Calculated properties

Crystal	Space group	System	Method	Mean initial-state estimate of the Ba 3d5/2 binding energy [eV]	Range of the initial-state estimates of Ba 3d5/2 over the sites [eV]
Ba4Bi2O	I4mm	element: Ba	r2SCAN, initial state alone	779.23	0.89